HgZn2Se2Te (P3m1) was studied in Stillinger-Weber (force field) (remark: without LO-TO splitting), where its highest phonon wavenumber at q = 0 (without LO–TO splitting) equals 313 cm^-1. SrMg2N2 (P-3m1) (biaxially strained by +1.6% in the (0001) plane) was studied in r2SCAN meta-GGA, where its me* equals 0.22 m0.